First-principles data

At the r2SCAN level, alpha-bismuth oxide (space group P2₁/c) shows a frequency of the strongest Raman-active phonon of 319 cm⁻¹, an area % of the strongest Raman peak of 24, a Raman efficiency (strongest line) of 1100 ×10⁻⁹ per cm per sr, a summed Raman efficiency ΣS_i (all peaks) of 4700 ×10⁻⁹ per cm per sr and an average high-frequency dielectric constant ε∞ of 5.92.
According to r2SCAN+rVV10, Sr₃MnAs₃ (space group Pnma) (for T = 300 K) has a median phonon MFP for thermal transport of 14 nm, a median group speed of heat-conducting phonon modes of 1.9 km/s and a median phonon scattering time for heat-carrying modes of 7.9 ps.
According to r2SCAN, La(HCO2)3 (space group R3m) has a C11 of 120 GPa, a C12 of 63.7 GPa, a C13 of 50.6 GPa, a C33 of 113 GPa, a C44 of 27.4 GPa and a C14 of -8.9 GPa.
According to r2SCAN+rVV10, CuSb₂Xe₄F₂₀ (space group I-4) has a minimum Sb–F interatomic distance of 1.89 angstrom, a minimum Cu–F interatomic distance of 1.91 angstrom and a minimum Xe–F interatomic distance of 1.95 angstrom.